First-principles data

## reaction MoCp(CO)(NO)* → Mo(CO)(NO)* + (Cp)* on Mo(110)
rev-vdW-DF2 results
remark: this method puts whole depositions too far uphill
reaction energy E_rxn, non-interacting separate adsorbates: 0.33 eV

## elementary step HCHO* + * → CH2* + O* on Co(0001)
rev-vdW-DF2 results
remark: not checked against measurements
reaction energy E_rxn, non-interacting separate adsorbates: -0.72 eV

## the reaction CH3CCHCCH2* → CH2CCHCCH2* + H* on Al-terminated θ-CuAl2(001)
r2SCAN+rVV10//rev-vdW-DF2 results
remark: not checked against measurements
reaction energy E_rxn, non-interacting separate adsorbates: 0.68 eV

## *Hf(CH3)2 → *Hf(CH2)(CH3) + *H on the Hf/N-terminated HfN(100) facet
r2SCAN+rVV10//rev-vdW-DF2 results
remark: this method puts whole depositions too far uphill; the program warned about an electronic state
reaction energy E_rxn, non-interacting separate adsorbates: -0.13 eV

## Si0.5Ge0.5(100)-(2×1):Cl (1 Cl per dimer atom), reaction Cl* + Si2H6 → H* + SiH2(SiH3)Cl, 1.22 nm² of surface per supercell
ωB97M-V//r2SCAN+rVV10 with a CCSD(T) cluster correction results
remark: not checked against measurements; one random arrangement of the alloy
E(adsorbed products) − E(separated reactants): -0.36 eV
overall reaction energy, separated reactants to separated products: -0.03 eV
desorption energy of the gaseous by-product: 0.33 eV

## Cu2O(100) with 5.6 bridging OH/nm² (model of native copper oxide), reaction butanal → C4H7O* + H* (as an enolate), 1.43 nm² of surface per supercell
rev-vdW-DF2//r2SCAN+rVV10 results
remark: not checked against measurements
reaction energy to the adsorbed products relative to the separated reactants (annealed surface): -0.30 eV

## CH2CCHC* + O* → CHCCHC* + OH* on Ru(0001)
r2SCAN+rVV10//rev-vdW-DF2 results
remark: not checked against measurements
reaction energy E_rxn, non-interacting separate adsorbates: 0.46 eV

## α-cristobalite SiO2(101) with 4.9 Si-H per nm², reaction Si-H* + BuSH → Si-SBu* + H2 (BuSH = butanethiol), 1.63 nm² cell
r2SCAN+rVV10 results
remark: not checked against measurements
E(adsorbed products) − E(separated reactants): -0.78 eV
overall reaction energy, separated reactants to separated products: -0.76 eV
desorption energy of the gaseous by-product: 0.02 eV